An O atom (bonded to 1 In and 2 Ga at 1.81 to 2.15 Å) in amorphous InGaZnO4 with a low mass density of 5.53 g cm⁻³ (quenched structure 7, no defects) was studied in r²SCAN (remark: such values missed their lab check; a learned potential made the glass), where its C_Q(¹⁷O) equals 5.48 MHz and its quadrupole asymmetry parameter η equals 0.28.